Calculated properties

[DFT (r2SCAN)] Sc-doped monoclinic ZrO2 (P21/c) with Sc on 6.25% of cation sites and charge-compensating vacancies on 1.56% of O sites, clamped to the polar phase's (001) plane at -3% biaxial strain, in its own lowest orientation, one quasi-random Zr30Sc2O63 cell (remark: not checked against measurements): mean static permittivity (at fixed strain) = 18.5, static permittivity normal to the film (at fixed strain, with its long axis along the film's normal and its twofold axis in the film's plane) = 16.1, mean optical permittivity = 4.83, lowest principal static permittivity (at fixed strain) = 15.8, middle principal static permittivity (at fixed strain) = 19.4, highest principal static permittivity (at fixed strain) = 20.2
[scalar-relativistic r2SCAN] Ar + Pb system (two neutral atoms in free space), lowest electronic state found, spin-unrestricted: expectation value of S² (1.3 Å apart) = 2.01, expectation value of S² (1.4 Å apart) = 2.01, expectation value of S² (1.5 Å apart) = 2.01, expectation value of S² (1.6 Å apart) = 2.01, expectation value of S² (1.8 Å apart) = 2.01, expectation value of S² (2 Å apart) = 2.01
[scalar-relativistic Hartree-Fock] H + Br system (two neutral atoms in free space), lowest electronic state found, head-on collision, by centre-of-mass energy (remark: not checked against measurements): distance of closest approach (at 1000 eV) = 0.1702 Å, distance of closest approach (at 3000 eV) = 0.0887 Å
[PBEsol on HSE06 geometries] IGZO in P2/m, (V_O + Li_Zn) complex, Ga and Zn ordered in rows, charge 0, spin 1/2, on the O site with 3 In and 1 Zn at a mean 2.12 Å, about Cs symmetry, nucleus: Li with 4 O at 1.91 to 2.00 Å, part of the defect, 3.93 Å from the atom with the most spin (remark: this charge is never the stable one): isotropic ⁷Li hyperfine coupling a = 0.84 MHz, axial ⁷Li hyperfine coupling b (A∥ = a + 2b) = 0.58 MHz, quadrupole coupling eQVzz/h of ⁷Li = -0.14 MHz, net spin on the atom (in its Voronoi cell) = 0.033 electrons
[LAK + Landauer transport] bcc W(110)/TiN(111)/bcc W(110) junction with 7 atomic layers of N-terminated rock-salt TiN, listed from the bottom up, matched at 10:9:10 surface cells, strained by up to 1.3%, close-packed rows parallel (remark: the same calculation in r2SCAN missed its lab check on sharp joins of pure metals; an idealized interface): specific resistance = 2.45 fΩ m², mean electron reflection probability = 63.5 %, Landauer conductance per area = 0.2593 ×10¹⁵ S/m²
[rev-vdW-DF2] PF3 overlayer on Rh(211), 1.07 nm² cell: mean adsorption energy per adsorbate (negative if bound) (0.9 per nm²) = -1.85 eV, mean adsorption energy per adsorbate (negative if bound) (1.9 per nm²) = -1.86 eV, mean adsorption energy per adsorbate (negative if bound) (2.8 per nm²) = -1.86 eV, mean adsorption energy per adsorbate (negative if bound) (3.7 per nm²) = -1.84 eV, mean adsorption energy per adsorbate (negative if bound) (4.7 per nm²) = -1.78 eV, mean adsorption energy per adsorbate (negative if bound) (5.6 per nm²) = -1.66 eV
[r2SCAN on HSE06 geometries] silicon, (O_i + Au_Si) complex, charge 0, spin 1/2, about Cs symmetry, nucleus: Si with 4 Si at 2.36 Å, 3.83 Å from the atom with the most spin, mean of 2 alike (remark: the isotropic part lacks core polarization): isotropic ²⁹Si hyperfine coupling a = -26.2 MHz, axial ²⁹Si hyperfine coupling b (A∥ = a + 2b) = -4.49 MHz
[r2SCAN with a full core hole] amorphous In-Ga-Zn-O (In:Ga:Zn = 4:1:1), O atom (neighbours Ga at 1.85 Å (which has 4 O), In at 2.15 Å (6 O), In at 2.20 Å (5 O), In at 2.54 Å (6 O)), defect-free, quenched sample 1, 1 eV broadening, energy scale calibrated to ZnO's measured peak (remark: such values missed their lab check; a learned potential made the glass): onset of the O K-edge absorption (where the cross-section reaches 0.25 Mb) = 531.80 eV, centroid of the O K-edge absorption (over 528 to 548 eV) = 538.37 eV, peak energy of the O K-edge absorption (1st of 2 peaks) = 533.5 eV, peak energy of the O K-edge absorption (2nd of 2 peaks) = 538.6 eV
[PW6B95-D3(BJ)//ωB97X-D3(BJ)] formation of WCl5 and HCl from WCl6 and a free H atom via gas-phase abstraction (remark: the same calculation in ωB97M-V missed its lab check on activation energies; a lower saddle may exist; strong spin-orbit coupling is left out): activation enthalpy at 298 K (from separated reactants, doublet path) = -3.9 kJ/mol
[r2SCAN+rVV10] bare Mo(110), p-toluidine adsorbed, 1.12 nm² cell: change in the cell's dipole moment on adsorption (positive if its positive end points outward) = 0.74 e Å, change in work function on adsorption = -1.24 eV, zero-point correction to the adsorption energy = -0.06 eV, harmonic entropy of adsorption (250 °C, 1 bar) = -228 J/(mol K)
[rev-vdW-DF2] the reaction CHNC(CH3)NC* → CNC(CH3)NC* + H* on Co/Si-terminated CoSi(100): C-H distance in the transition state (breaking bond) = 1.42 Å, magnitude of the transition state's imaginary frequency (rigid slab) = 337 cm-1, net Bader charge on the adsorbate in the transition state = -0.99 e, zero-point correction to the forward barrier = -0.15 eV
[transition-state theory on rev-vdW-DF2//r2SCAN+rVV10] otherwise clean Ge(001)-2×1, reaction PH2* → PH* + H* (decomposition of an adsorbed fragment; the group's H moves to a surface Ge atom that is bonded to its site, and its P atom bonds to a surface Ge atom that is bonded to its site) at neighbouring atoms of two dimers in one row (Ge-PH2 and Ge-H), 2.56 nm² cell (remark: r2SCAN+rVV10 missed its lab check on barriers): log10 of the rate constant of crossing the barrier in s⁻¹ (300 °C) = 6.0, log10 of the rate constant of crossing the barrier in s⁻¹ (400 °C) = 6.9, log10 of the rate constant of crossing the barrier in s⁻¹ (500 °C) = 7.6
[PBEsol ΔSCF on HSE06+D3(BJ) geometries] amorphous HfO2/monolayer MoS2 stack, mean line of the regular Mo atoms inside the monolayer MoS2 in a stack (remark: one small model of the interface): core-level Mo 3d5/2 binding energy (from the valence band maximum of monolayer MoS2, calibrated to one measured line) = 228.40 eV
[RPBE//rev-vdW-DF2] AlCpCl2 adsorbed on Al-terminated γ-TiAl(110) (remark: the same calculation in rev-vdW-DF2 missed its lab check): adsorption energy (negative if bound) = -0.83 eV, formation energy (against Al(s), CH4(g), HCl(g) and H2(g)) = 3.60 eV
[DFT (r2SCAN)] amorphous In-Ga-Zn-O (In:Ga:Zn = 1:3:2), In atom (bonded to 5 O; 2.60 Å from the defect) at interstitial H (charge +1; as a hydroxyl; nearest metals Zn at 2.4 Å, Zn at 2.5 Å, In at 2.6 Å, Zn at 2.7 Å and Zn at 3.0 Å) (remark: such values missed their lab check, which had only other elements; a learned potential made the glass): quadrupole coupling C_Q of ¹¹⁵In = -264 MHz, field-gradient asymmetry η = 0.66
[RPA+rSE@PBEsol//r2SCAN+rVV10] H2O adsorbed on hydroxylated m-HfO2(-111), 2.3 terminal + 2.3 bridging OH nm⁻², coverage 0.76 per nm², intact (remark: not checked against measurements): adsorption energy (negative if bound) = -1.36 eV
[binary-encounter-Bethe (BEB) theory on Hartree-Fock orbitals with an ωB97M-V threshold] gaseous SiMeI, name: iodo(methyl)silicon (remark: not checked against measurements): electron-impact ionization rate coefficient (Maxwellian electrons, kT = 2 eV) = 7.4e-16 m³/s, electron-impact ionization rate coefficient (Maxwellian electrons, kT = 3 eV) = 4.8e-15 m³/s, electron-impact ionization rate coefficient (Maxwellian electrons, kT = 5 eV) = 2.5e-14 m³/s, electron-impact ionization rate coefficient (Maxwellian electrons, kT = 10 eV) = 1.1e-13 m³/s
[PBE0-D3(BJ)] gaseous Al(acnac)3, acnac: 4-methylamino-3-penten-2-onato: dipole moment = 2.01 D, HOMO energy = -5.57 eV, computed HOMO-LUMO gap = 4.84 eV, zero-point energy = 1219.1 kJ/mol, standard entropy at 298 K = 753 J/(mol K), harmonic wavenumber of the strongest infrared band = 1591 cm-1
[RPBE//r2SCAN+rVV10] α-quartz SiO2(0001) slab at a geminal hydroxyl coverage of 9.7 OH/nm², etch step (*O)2SiF2 + FNO(g) → (*O)SiF3 + *ONO (FNO breaking the Si-O back bond), 1.44 nm² cell (remark: not checked against measurements): adsorption energy before reaction (negative if bound) = -0.04 eV, reaction energy (from the separated reactants to the product) = 1.26 eV, reaction energy (from the separated reactants to the product, at the best site found) = 1.27 eV
[ωB97X-D3(BJ)] gaseous GaMe(hfac)⁺, singlet, cation of: (hexafluoroacetylacetonato)(methyl)gallium: Ga-C distance (center to ligand) = 1.910 Å, Ga-O distance (center to ligand) = 1.849 Å, C-Ga-O angle = 132 degrees, O-Ga-O angle = 96 degrees
[PBEsol (partly with r2SCAN force constants) + T-matrix and Boltzmann transport] 4H-silicon carbide in P63mc, Ni_Si defect, 4H polytype, hexagonal (h) Si site, charge -1, 3 unpaired electrons, no free-carrier scattering, 1e20 defects/cm³, 300 K, relaxation-time approximation (remark: the same calculation in r2SCAN missed its lab check on dopants that give free carriers; the defect's scattering is probably a little low; leaves out scattering by the defect's spin or reorientation; from a small supercell, whose images affect the defect strongly): phonon frequency (below which 50% of the heat is carried) = 2.8 THz, phonon mean free path (below which 50% of the heat is carried) = 1300 nm
[HSE06+D3(BJ)//r2SCAN+rVV10] Ru_2/α-MoO3(010) (clean surface), lowest form found, unreacted with the surface (remark: the same calculation in r2SCAN+rVV10 missed its lab check; the program warned about an electronic state): binding energy per atom against isolated adatoms (positive if bound) = 0.37 eV, energy to detach one atom as an isolated adatom = 0.75 eV, binding energy per atom against free atoms (positive if bound) = 3.59 eV
[RPBE//rev-vdW-DF2] adsorbed BHN(C(CH3)(NCH(CH3)2))(CH(CH3)2) on cobalt (0001) (remark: the same calculation in rev-vdW-DF2 missed its lab check): formation energy (against BH3(g), NH3(g), CH4(g) and H2(g)) = 7.24 eV
[r2SCAN+rVV10] clean (111) facet of Cu, reaction RuO4 → RuO3* + O* at a full inhibitor layer of butylamine (bound by BuNH2 → C4H10N* + ½ H2; 6.1 per nm²), 1.48 nm² cell (remark: not checked against measurements): reaction energy (from the separated reactants to the adsorbed products) = -1.97 eV